Calculated properties

At the DD-PBE0 on HSE06 geometries level, a vacancy of Si next to interstitial O in beta-Si3N4 in P63/m (charge -3, spin 1/2, about Cs symmetry) shows a summed spin population Σρ(N) of 0.36 electrons, a summed spin population Σρ(O) of 0.61 electrons and a summed spin population Σρ(Si) of 0.04 electrons. According to HSE06, the V_O defect in disilicon dinitride oxide in Cmc2_1 (charge +1, spin 1/2, about Cs symmetry) (remark: this charge is never the stable one) has a summed spin population Σρ(N) of 0.33 electrons, a summed spin population Σρ(O) of 0.03 electrons and a summed spin population Σρ(Si) of 0.64 electrons.